* Ru2IrTiSi4 in No. 6: PW91 energy of formation -0.48 eV per atom
* Mn3NiTe4 in No. 12: DFT (r2SCAN) (remark: doubtful: it includes the strain energy of another functional's geometry) energy of formation -0.40 eV per atom
* chalcopyrite copper aluminium diselenide in No. 122: DFT (PBEsol) (remark: doubtful: it includes the strain energy of another functional's geometry) energy of formation -0.56 eV per atom
* Sn2Cu3Ag3 in No. 6: DFT (r2SCAN) (remark: doubtful: it includes the strain energy of another functional's geometry) energy of formation 0.10 eV per atom
* Ga2NP in No. 156: r2SCAN+rVV10 (remark: doubtful: it includes the strain energy of another functional's geometry) energy of formation -0.35 eV per atom
* In2Al4P3As3 in Cm: MACE-MPA-0 (machine-learned potential) energy of formation -0.44 eV per atom
* cubic barium titanium oxide in No. 221: DFT (PBEsol) energy of formation -3.18 eV per atom [measured: BaTiO3 (P4mm): formation enthalpy -1659.8 kJ/mol (298 K)]
* GaMn5CrGe in No. 38: MACE-MPA-0 (machine-learned potential) (remark: doubtful: it relaxed to a cell whose proportions differ from the given one's by over 8%) energy of formation -0.08 eV per atom
* Co2RhPt in No. 166: DFT-LDA (remark: doubtful: it includes the strain energy of another functional's geometry) energy of formation 0.11 eV per atom
* GeInSb3S7 in No. 156: r2SCAN+rVV10 (remark: doubtful: it includes the strain energy of another functional's geometry) energy of formation -0.38 eV per atom
* MgCo6Ge6 in P6/mmm: PET-OMat-S (machine-learned potential) energy of formation -0.22 eV per atom
* ScGa2AlO6 in Cm: RPBE (remark: doubtful: it includes the strain energy of another functional's geometry) energy of formation -2.37 eV per atom
* Pb2HfTiO6 in Pmm2: DFT (PBE) (remark: doubtful: it includes the strain energy of another functional's geometry) energy of formation -2.44 eV per atom
* In2B4N3P3 in No. 8: PBE+D3(BJ) (remark: doubtful: it includes the strain energy of another functional's geometry) energy of formation -0.09 eV per atom
* ReSTe in R3m: PET-OMAD-S (machine-learned potential) (remark: doubtful: it includes the strain energy of another functional's geometry) energy of formation -0.02 eV per atom
* Al3Cu in No. 123: DFT (r2SCAN) energy of formation -0.10 eV per atom